DFT results

1. baddeleyite (zirconium oxide), V_O, charge +1, spin 1/2, on the O site with 3 Zr at a mean 2.09 Å, about C1 symmetry, nucleus: Zr with 6 O at 2.04 to 2.26 Å, with the most spin: PBEsol on HSE06 geometries (remark: hardly checked against measurements for such a metal; much of the isotropic part may be the PAW potential's error; the isotropic part is numerically unsure by about 3 MHz; the orbital term is left out, and may be large; the isotropic part lacks core polarization) ⁹¹Zr isotropic hyperfine coupling constant -76.4 MHz
2. monoclinic HZO (Pc, monoclinic), V_Zr, polar orthorhombic phase, Hf and Zr in alternate (001) planes, charge -3, spin 1/2, about C1 symmetry, nucleus: Zr with 7 O at 2.03 to 2.28 Å, 3.2 Å from the atom with the most spin: DFT-HSE06 (remark: this charge is never the stable one; the isotropic part is numerically unsure by about 3 MHz; the isotropic part lacks core polarization) ⁹¹Zr isotropic hyperfine coupling constant 1.82 MHz